First-principles data

We ran HSE06 on r2SCAN geometries on an O atom (bonded to 2 In, 1 Ga and 1 Zn; 3.63 Å from the defect) at an O vacancy (charge +2; the missing O was bonded to 3 In and 1 Zn; nearest metals In at 2.1 Å, Zn at 2.2 Å, In at 2.4 Å, In at 2.9 Å and Ga at 3.0 Å) in InGaZnO4 in the amorphous phase (remark: such values missed their lab check; a learned potential made the glass) and found that its electric quadrupole coupling constant C_Q of the O-17 nucleus is 1.96 MHz.
We ran r2SCAN on an O atom (bonded to 2 In and 1 Ga; 3.20 Å from the defect) at interstitial H (charge -1; as a hydroxyl; nearest metals Ga at 2.5 Å, In at 2.6 Å, In at 2.7 Å, Ga at 2.8 Å and In at 3.1 Å) in amorphous InGaZnO_x (In/Ga/Zn molar ratio 4/1/1) (remark: such values missed their lab check; a learned potential made the glass; metals trap two of the electrons, and in HSE06 such forms are almost never as stable as charge +1; includes a lasting rearrangement of the glass) and found that its electric quadrupole coupling constant C_Q of the O-17 nucleus is 4.50 MHz and its electric field gradient asymmetry parameter is 0.48.
When an O atom (bonded to 4 In; 3.35 Å from the defect) at an O vacancy (charge +2; the missing O was bonded to 2 In, 1 Ga and 1 Zn; nearest metals Zn at 2.0 Å, In at 2.3 Å, In at 2.4 Å, Ga at 2.5 Å and Ga at 2.7 Å) in amorphous InGaZnO_x (In/Ga/Zn molar ratio 4/2/3) is calculated with LAK on r2SCAN geometries (remark: such values missed their lab check; a learned potential made the glass), the electric quadrupole coupling constant C_Q of the O-17 nucleus is -2.73 MHz.
We ran LAK on r2SCAN geometries on an O atom (bonded to 2 Ga and 1 Zn at 1.85 to 2.02 Å) in amorphous InGaZnO_x (In/Ga/Zn molar ratio 2/2/1) (sample 4, generated by quenching, no defect introduced) (remark: such values missed their lab check; a learned potential made the glass) and found that its electric quadrupole coupling constant C_Q of the O-17 nucleus is 3.88 MHz.